DFT results

## orthorhombic Zr$_4$CuGa$_3$ (Pmm2)
r2SCAN results
absorption of a small sphere in water (400 to 700 nm): 17 μm²/μm³
absorption of a small sphere in water (700 to 1350 nm): 7.4 μm²/μm³

## orthorhombic V$_6$IrAl (Amm2)
r2SCAN results
absorption of a small sphere in water (400 to 700 nm): 9.8 μm²/μm³
absorption of a small sphere in water (700 to 1350 nm): 2.8 μm²/μm³